Formula	Symmetry	System	Method	Calculated max. energy gap near E_F [eV]	Calculated highest occupied to lowest unoccupied eigenvalue gap [eV]
HgZn3STe3	Amm2	neutral missing Te atom (next to 4 Zn), supercell size: 32 atoms	evGW0@r2SCAN	0.987	0.987
FeGa3	P42/mnm	Os substituting for Fe, 1 in 8	vdW-DF3-opt2	0.387	0.387